{"compound": "K4ZnAs2", "space_group": "R-3m", "method": "QSGW", "QSGW direct band gap [eV]": 2.66}
{"compound": "Ba2InAlO5", "space_group": "P4/ncc, no. 130", "method": "hybrid DFT (HSE06)", "magnetic moment [μB/atom]": 0.00}
{"compound": "BaAcSiO3N", "space_group": "Pnma", "method": "DFT (r2SCAN)", "volume [Å^3/atom]": 15.5}
{"compound": "SrHgCd2GeS6", "space_group": "Cc, no. 9", "method": "hybrid DFT (HSE06)", "volume [Å^3/atom]": 26.0}
{"compound": "Y2HgMn4Te4O24", "space_group": "P21/m", "method": "r2SCAN+U", "magnetic moment [μB/atom]": 0.00}
{"compound": "ThSiS4", "space_group": "I41/a", "method": "DFT-PBEsol", "formation energy per atom [eV atom⁻¹]": -1.25}
{"compound": "MgSi16O32", "space_group": "P2/m, no. 10", "method": "DFT (r2SCAN)", "volume [Å^3/atom]": 16.9}
{"compound": "Nb2Au", "space_group": "P4/nmm, no. 129", "method": "rev-vdW-DF2", "volume [Å^3/atom]": 17.7}
{"compound": "Pt8Ge", "space_group": "P-31m, no. 162", "system": "(0001) surface plane", "method": "DFT (r2SCAN)", "γ_surf [J/m2]": 1.45}
{"compound": "InVI3", "space_group": "Cmcm, no. 63", "method": "r2SCAN+U", "remark": "the magnetic order is undecided", "maximum magnetic moment on an individual atom [Bohr magnetons]": 2.72, "magnetization [T]": 0.00, "magnetic energy difference ΔE = E_other − E_FM (lowest-energy other order) [meV per magnetic atom]": 0.0}
{"compound": "HfNbAl2", "space_group": "I4/mmm", "method": "DFT (r2SCAN)", "B_0 [GPa]": 136}
{"compound": "MgIn10Se8S8", "space_group": "R-3m, no. 166", "method": "DFT (r2SCAN)", "mass density [g/cc]": 5.12, "energy relative to the most stable decomposition products [meV/atom]": 38, "cohesive energy (E_coh) [eV atom⁻¹]": 3.33}